Sc4PdAg3 (P4/mmm)
functional: optB88-vdW
density of electronic states g(E) within roughly 0.2 eV on either side of the Fermi level: 0.860 states/eV per atom

YPd2Si (Pnma), (100) surface, 10.9 Å film
functional: r2SCAN
density of electronic states g(E) within roughly 0.2 eV on either side of the Fermi level: 0.554 states/eV per atom